DFT results

With optB86b-vdW on r2SCAN geometries, we obtain for dissolved Pt in MoP (P-6m2) (rich limits set by the pure elements or spontaneous vacancies, ignoring other compounds) (remark: the same calculation in r2SCAN missed its lab check; this route is in doubt) an equilibrium activation energy of diffusion by Mo vacancies, from its most stable site (Mo-rich) of 6.23 eV and an equilibrium activation energy of diffusion by Mo vacancies, from its most stable site (P-rich) of 4.38 eV.
Calculations on dissolved V in Mo3Si (Pm-3n) (rich limits set by the pure elements or spontaneous vacancies, ignoring other compounds) with optB86b-vdW on r2SCAN geometries (remark: the same calculation in r2SCAN missed its lab check) yield an equilibrium activation energy of diffusion by Mo vacancies, from its most stable site (Mo-rich) of 5.03 eV and an equilibrium activation energy of diffusion by Mo vacancies, from its most stable site (Si-rich) of 4.62 eV.
Calculations on Y solute in Mo3Al (Pm-3n, no. 223) (chemical-potential range limited by precipitation of the pure elements or by vacancies forming spontaneously, without other compounds as competing phases) with PBEsol on r2SCAN geometries (remark: the same calculation in r2SCAN missed its lab check) yield an equilibrium activation energy of diffusion by Mo vacancies, from its most stable site (Mo-rich) of 6.29 eV and an equilibrium activation energy of diffusion by Mo vacancies, from its most stable site (Al-rich) of 5.98 eV.
With RPBE on r2SCAN geometries, we obtain for dissolved Re in MoC (P-6m2) (rich limits set by the pure elements or spontaneous vacancies, ignoring other compounds) (remark: the same calculation in r2SCAN missed its lab check; this route is in doubt) an equilibrium activation energy of diffusion by Mo vacancies, from its most stable site (Mo-rich) of 8.68 eV and an equilibrium activation energy of diffusion by Mo vacancies, from its most stable site (C-rich) of 8.31 eV.
With r²SCAN, we obtain for Ga solute in MoN (Pnma, no. 62) (chemical-potential range limited by precipitation of the pure elements or by vacancies forming spontaneously, without other compounds as competing phases) (remark: this method missed its lab check; the perfect host can distort, which makes this less sure; this route is in doubt) an equilibrium activation energy of diffusion by Mo vacancies, from its most stable site (Mo-rich) of 3.43 eV and an equilibrium activation energy of diffusion by Mo vacancies, from its most stable site (N-rich) of 2.40 eV.
Calculations on Zr solute in MoSi2 (I4/mmm, no. 139) (chemical-potential range limited by precipitation of the pure elements or by vacancies forming spontaneously, without other compounds as competing phases) with PBEsol on r2SCAN geometries (remark: the same calculation in r2SCAN missed its lab check; may not be converged with the cell's size; this route is in doubt) yield an equilibrium activation energy of diffusion by Mo vacancies, from its most stable site (Mo-rich) of 9.73 eV and an equilibrium activation energy of diffusion by Mo vacancies, from its most stable site (Si-rich) of 7.93 eV.